Computed values

According to r2SCAN+rVV10 shifted to the HSE06 gap, C$_{4}$N$_{4}$S$_{4}$Cl$_{2}$ (space group Pbca, #61) has a refractive index at 589 nm (along a) of 3.64, a refractive index at 589 nm (along b) of 4.57 and a refractive index at 589 nm (along c) of 3.06.

According to r2SCAN+rVV10 shifted to the HSE06 gap, Li3BaSr2BiSb2 (space group Amm2) has a refractive index at 589 nm (along a) of 3.91, a refractive index at 589 nm (along b) of 3.96 and a refractive index at 589 nm (along c) of 3.91.

According to r2SCAN+rVV10 shifted to the HSE06 gap, Nb$_{2}$BaTl$_{2}$O$_{7}$ (space group C2/m, #12) has a refractive index at 589 nm (at 36° from a) of 2.32, a refractive index at 589 nm (along b) of 2.39 and a refractive index at 589 nm (at 26° from c) of 2.50.

According to r2SCAN+rVV10 shifted to the HSE06 gap, Sr2CaBr6 (space group P42/mnm) has a refractive index at 589 nm (across c) of 1.73 and a refractive index at 589 nm (along c) of 1.76.

At the r2SCAN+U+rVV10 shifted to the HSE06 gap level, CsErMnBr6 (space group P312) shows a refractive index at 589 nm (across c) of 1.78 and a refractive index at 589 nm (along c) of 1.77.

According to r2SCAN+rVV10 shifted to the HSE06 gap, SnGeS2 (space group P21/m) has a refractive index at 589 nm (at 15° from a) of 3.97, a refractive index at 589 nm (at 16° from c) of 4.17 and a refractive index at 589 nm (along b) of 4.26.

At the r2SCAN shifted to the HSE06 gap level, Cu2HfSe2S (space group C2/m) shows a refractive index at 589 nm (at 19° from a) of 3.29, a refractive index at 589 nm (along b) of 3.36 and a refractive index at 589 nm (at 25° from c) of 3.60.

At the r2SCAN shifted to the HSE06 gap level, GdLi$_{3}$Sb$_{2}$ (space group P-3m1, #164) shows a refractive index at 589 nm (across c) of 3.92 and a refractive index at 589 nm (along c) of 3.44.